DFT results

We ran rev-vdW-DF2 on dissociation of adsorbed SiH3CH3 into SiH2CH3* and H* on Si-terminated TaSi2(10-12) bearing 3.9 N(CH3)2 per nm² (slab area 1.53 × 10⁻¹⁴ cm² per cell) (remark: not checked against measurements; an adsorbed state may be short-lived; the surface itself rearranges) and found that its reaction energy with each species adsorbed separately is -0.88 eV.
When the reaction Si-N + H2S → Si-SH + H-N of one molecule with one Si-N bond in SiOCN (amorphous, 11 at% H, model formula Si40O40N18C10H14) (one site selected as typical, initial bond length 1.81 Å, attacked Si linked to 2 O and 2 N, leaving-group N to 3 Si at 106° and 127° to the bond being broken) is calculated with r²SCAN+rVV10 (remark: this method missed its lab check on reaction energies; the glass is a bond-switching model), the net reaction energy E_rxn (reference: molecule in vacuum and empty glass matrix, negative values favorable) is 1.27 eV.